* amorphous HfO2 on amorphous In2O3, O atom (bonded to 1 H at 1.05 Å, 2 Hf at 2.15 Å and 1 In at 2.26 Å; bonded to the added H; 1.7 Å into the amorphous HfO2 from the interface) at Al on In's site with added H (charge +1; 1.0 Å into the amorphous HfO2 from the interface) in a stack: HSE06 (remark: one small model of the interface) intrinsic-atomic-orbital (IAO) charge of O (ground state) -0.75 e
* acetylacetonate ligand loss from AlH₂(acac)* on Al-terminated Ni₂Al₃(101̄1), leaving AlH₂* and acac* on the surface, acac: acetylacetonate: optB88-vdW//rev-vdW-DF2 (remark: the same calculation in rev-vdW-DF2 missed its lab check; the saddle has no imaginary mode on a rigid slab; the barrier may be far too high, as the path may not begin at the reactant's lowest pose) energy of the transition state relative to the gas-phase reactant -2.28 eV
* silicon-I, Siᵢ, spin-polarized, total moment 0 μB at charge state +2 and 1 μB at charge state +1: HISS (remark: one charge is never the lowest (negative U); such values missed their lab check) vertical photoionization energy (electron release from charge +1) 1.01 eV, vertical emission energy if radiative (hole capture at charge +1) 0.41 eV
* SiH₃–Cl bond-breaking step SiH₃Cl* → SiH₃* + Cl* on Si-terminated NiSi₂(111) with 7.8 CO nm⁻² preadsorbed, cell cross-section 1.15 nm^2: rev-vdW-DF2 (remark: this method missed its lab check on clean surfaces' barriers; the layer has a lower arrangement that the search missed; the surface itself rearranges; counts from the reactant's rearranged layer; the top may be too high, as its layer is in a higher form than the reactant's; the layer is metastable; it binds differently on the clean surface) energy of the transition state less that on the clean surface, both relative to the gas 0.52 eV
* Si–Si oxidation by ClO⁻(aq) in silicon modeled as the SiH(SiH₃)(OH)-SiH₃ cluster, one-step oxidation, [etchant] = 1 M, 3 extra explicit H2O: PBE0-D3(BJ)/SMD//B3LYP-D4 (remark: this method missed its lab check; only the oxidant's O transfer was searched, and its Cl transfer may be much faster) Gibbs energy barrier at 25 °C (largest rise from the reactants or any minimum reached first) 42.8 kJ/mol, log10 of the Eyring rate per bond in s⁻¹ (25 °C, 1 mol/L of etchant) 5.3
* monoclinic hafnium oxide [P2₁/c], Hᵢ-S_O pair, 3-coordinate O site, mean O–Hf bond length 2.08 Å, spin-only moments 0 μB (charge +1) and 1 μB (charge 0): HISS (remark: one charge is never the lowest (negative U); the host also self-traps holes; such values missed their lab check) emission width at 0 K (hole capture at charge 0) 0.54 eV
* hydroxylated α-Al₂O₃(0001) surface bearing 15.3 bridging OH per nm², reaction O-Al(OMe)2* + H2O → O-Al(OH)(OMe)* + MeOH (co-reactant's ligand exchange; following O-H* + Al(OMe)3 → O-Al(OMe)2* + MeOH; the grafted Al is bonded to one O and two OH of the surface), slab area 1.37 nm² per cell: r²SCAN+rVV10 (remark: this method missed its lab check on barriers) activation barrier (from the adsorbed state) 0.39 eV, transition-state energy (relative to the separated reactants) -0.37 eV, reverse barrier (from the adsorbed products) 0.07 eV, overall barrier (largest rise from any state to a later one, desorption included) 0.84 eV
* anatase titanium dioxide [I4₁/amd], Cr_Ti, spin-polarized, total moment 1 μB at charge state +1 and 2 μB at charge state 0: HISS + one-dimensional multiphonon theory with HSE06 coupling (remark: the host also self-traps holes; such values missed their lab check badly, and real capture can be far faster) direct multiphonon capture cross-section at 300 K (hole capture at charge 0) 5.4e-16 cm²
* CH₃OH adsorbate on Al/Cu-terminated η2-CuAl(001) slab (axes b < c < a): r²SCAN+rVV10//rev-vdW-DF2 (remark: the same calculation in rev-vdW-DF2 missed its lab check) adsorption energy (negative if bound) -1.09 eV, formation energy (against CH4(g), H2O(g) and H2(g)) 0.18 eV
* rearranged form of amorphous SiO2 with F, one impact of a neutral 5 eV O atom, incident along the normal, on a line that passes 0.56 Å from F 1.4 Å below the top and 0.92 Å from Si 2.3 Å below the top, slab at 0 K, depths below the host's highest atom, negative above it: r²SCAN molecular dynamics (remark: one trajectory, not a mean; a learned potential made the glass) distance from the projectile to its nearest atom (at 72.8 fs) 1.24 Å, distance from the projectile to its nearest atom (at 88.6 fs) 1.76 Å, distance from the projectile to its nearest atom (at 114.9 fs) 1.56 Å, distance from the projectile to its nearest atom (at 139.1 fs) 1.57 Å, distance from the projectile to its nearest atom (at 220.1 fs) 1.33 Å, distance from the projectile to its nearest atom (at 261.8 fs) 1.30 Å
* non-crystalline GeS₂, reaction Ge-S + NH3 → Ge-NH2 + H-S of one molecule with one Ge-S bond, via the lowest-energy TS located among the bonds studied: rev-vdW-DF2 on r²SCAN+rVV10 geometries (remark: barely checked against measurements; a learned potential made the glass; probably about 0.2 eV too low, to judge by coupled cluster on molecules; the attacked bond doesn't fully break) activation barrier (from the molecule's lowest state beside the bond) 1.55 eV
* substitutional Mn on the Cu site at the coincidence-site interface of Al-terminated θ-CuAl₂(001) and N-terminated WC-structured TaN(0001), substituting at the Cu site of greatest compression, areal density one solute per 1.08 nm², 3:15 cell matching, rotation angle 15°, TaN in-plane strains of 0.1% and -3.7%: r²SCAN (remark: not checked against measurements; an idealized interface, with no sites tried inside the TaN) segregation energy from a substitutional site in bulk CuAl2 (negative if bound) 0.25 eV